Calculated properties

Q: What does r²SCAN give for AgLa3Zn8 (R3m)?
A: The La 5d partial density of states at the Fermi level per eV per La atom is 0.95, the La 4f partial density of states at the Fermi level per eV per La atom is 0.11, the Ag 4d partial density of states at the Fermi level per eV per Ag atom is 0.049 and the Zn 3d partial density of states at the Fermi level per eV per Zn atom is 0.010.

Q: What does r²SCAN give for Ba2Cu2F12Rh (P-1)?
A: The elastic stiffness constant C45 is -3.1 GPa, the elastic stiffness constant C46 is -0.3 GPa and the elastic stiffness constant C56 is 3.6 GPa.